Computed values

[DFT (PBEsol)] Sc2Se3 (Immm, No. 71), +0.5% [010] uniaxial strain: volume per atom = 24 Å³/atom
[r2SCAN+rVV10] NaOTl (R-3m, No. 166): formation energy = -1.1 eV/atom